Calculations on hexagonal molybdenum phosphide [#187] (WC prototype, [10$\bar{1}$0] tensile loading, all other stresses zero) with RPBE (remark: the same calculation in r2SCAN missed its lab check) yield a theoretical tensile strength, taken at the first true-stress peak of 28.5 GPa.
With r2SCAN+rVV10, we obtain for the reaction Si-N + HBr → Si-Br + H-N of one molecule with one Si-N bond in amorphous hydrogenated silicon carbonitride (a-SiCN:H) containing 39 at.% hydrogen (Si$_{36}$N$_{22}$C$_{28}$H$_{54}$ model) (at one 1.77 Å bond picked for a low transition state, with the attacked Si bonded to 1 H, 1 N and 2 C, and the leaving N to 1 H and 2 Si at angles of 114° and 121° to the bond) (remark: this method missed its lab check on reaction energies; the glass is a bond-switching model) a reaction free energy (25 °C, 1 bar of each gas) of -1.04 eV, a reaction free energy (400 °C, 1 bar of each gas) of -0.48 eV and a reaction free energy (900 °C, 1 bar of each gas) of 0.24 eV.
With r2SCAN meta-GGA, we obtain for an O atom (bonded to 1 In, 1 Ga and 1 Zn; 2.67 Å from the defect) at interstitial H (charge -1; as H on metal; nearest metals Zn at 1.7 Å, In at 1.9 Å, Ga at 2.9 Å, In at 3.1 Å and Ga at 3.5 Å) in amorphous InGaZnO$_{4}$ quenched at 270 K/ps (remark: such values missed their lab check; a learned potential made the glass; usually not the lowest form at this charge; includes a lasting rearrangement of the glass; the sign means little, as η is near 1) a ¹⁷O NMR quadrupolar coupling parameter C_Q of 4.70 MHz and an electric field gradient asymmetry parameter of 1.
Calculations on AlCl3 adsorbed on Mo(321) with r2SCAN+rVV10//rev-vdW-DF2 (remark: the same calculation in rev-vdW-DF2 missed its lab check on binding energies; some starts fell apart, so it may be short-lived) yield a harmonic Gibbs free energy of adsorption at 10 Pa and 200 °C of -2.60 eV, a harmonic Gibbs free energy of adsorption at 10 Pa and 300 °C of -2.35 eV and a harmonic Gibbs free energy of adsorption at 10 Pa and 400 °C of -2.10 eV.
Calculations on a Zn atom (bonded to 3 O; to 4 O without the defect; 2.80 Å from the defect) at interstitial H (charge -1; as a hydroxyl; nearest metals In at 2.5 Å, In at 2.7 Å, Zn at 2.8 Å, Zn at 2.8 Å and In at 2.9 Å) in amorphous In-Ga-Zn oxide (In:Ga:Zn = 2:1:1) with LAK on r2SCAN geometries (remark: such values missed their lab check; a learned potential made the glass; the structure isn't a minimum in HSE06; metals trap two of the electrons, and in HSE06 such forms are almost never as stable as charge +1; includes a lasting rearrangement of the glass) yield a ⁶⁷Zn quadrupolar coupling constant C_Q of 15.2 MHz.
With scalar-relativistic LDA, we obtain for a single gas-phase pair of neutral Na and Cr atoms (ΔE = E$_{pair}$ − ΣE_atom, lowest electronic state identified) (remark: not checked against measurements) an interatomic potential energy U(r) at r = 1.6 Å of 4.234 eV, an interatomic potential energy U(r) at r = 1.8 Å of 1.709 eV, an interatomic potential energy U(r) at r = 2 Å of 0.379 eV, an interatomic potential energy U(r) at r = 2.2 Å of -0.363 eV, an interatomic potential energy U(r) at r = 2.4 Å of -0.760 eV and an interatomic potential energy U(r) at r = 2.6 Å of -0.942 eV.
With optB88-vdW//rev-vdW-DF2, we obtain for the dissociation of adsorbed Al(CH₃O)Cl₂ into adsorbed AlCl₂ and CH₃O on the Al-terminated Al₃Ta(110) surface (remark: the same calculation in rev-vdW-DF2 missed its lab check) an activation barrier relative to the adsorbed reactant of 0.95 eV and a transition-state energy referenced to the vapor-phase reactant of -1.90 eV.
Calculations on AlEt3 adsorbed on bare Co(0001) (molecularly adsorbed at 1.19 per nm²) with r2SCAN+rVV10 (remark: partly dissociated, with a bond stretched by over 18%; at best metastable, as a reacted form is lower in r2SCAN+rVV10) yield a work function change upon adsorption of -0.94 eV and an absolute Hirshfeld spin moment of the adsorbate of 0.13 μB.
Calculations on the etch step (*Si)2SiBr2 + HBr(g) → (*Si)SiBr3 + *SiH (HBr breaking the Si-Si back bond; once the site has reacted with 1 HBr) on Br-terminated Si(111) with one Br per top-layer Si atom (A = 1.15 nm² per surface cell) with r2SCAN+rVV10 (remark: includes the strain of a crowded layer; other bonds change too; the saddle covers only a later part of the step) yield a zero-point energy correction to the activation barrier, relative to the adsorbed state of -0.10 eV and a ZPE(TS) − ZPE(separated reactants) of -0.07 eV.
With PBEsol (partly with r2SCAN force constants) + T-matrix and Boltzmann transport, we obtain for the point defect Sn$_\text{Ga}$ in zinc-blende gallium phosphide (defect charge +1, concentration 1e20 cm⁻³, carrier-phonon scattering not included) (remark: the same calculation in r2SCAN missed its lab check on dopants that give free carriers) a mode-averaged phonon scattering rate at 0.5 THz due solely to defect-induced mass disorder of 0.0057 ns⁻¹, a mode-averaged phonon scattering rate at 1 THz due solely to defect-induced mass disorder of 0.12 ns⁻¹, a mode-averaged phonon scattering rate at 1.5 THz due solely to defect-induced mass disorder of 1.0 ns⁻¹, a mode-averaged phonon scattering rate at 2 THz due solely to defect-induced mass disorder of 10 ns⁻¹ and a mode-averaged phonon scattering rate at 3 THz due solely to defect-induced mass disorder of 21 ns⁻¹.
With r2SCAN+rVV10, we obtain for Hf$_{0.5}$Zr$_{0.5}$O$_{2}$:La,Ce (antipolar Pbca, La = 12.5% of cations, Ce = 6.25% of cations, compensating V_O = 3.12% of O sites) (zero external stress, random alloy modelled by one Hf$_{13}$Zr$_{13}$La$_{4}$Ce$_{2}$O$_{62}$ SQS) (remark: the antipolar phase is strongly distorted) an effective coordination number of Ce of 7.4, a d$_{mean}$(Ce), bond length of 2.324 Å, an effective coordination number of O of 3.3 and a d$_{mean}$(O), bond length of 2.165 Å.
With rev-vdW-DF2, we obtain for adsorbed cyclo[C(CH$_{2}$CH$_{3}$)(SiH$_{3}$)CHCHCHCH] on the Si-terminated CoSi$_{2}$(111) surface (remark: this method missed its lab check) a surface binding energy of the adsorbate, E$_{b}$ (negative if bound) of -0.59 eV and an energy of formation from CH$_{4}$(g), SiH$_{4}$(g) and H$_{2}$(g) of 6.62 eV.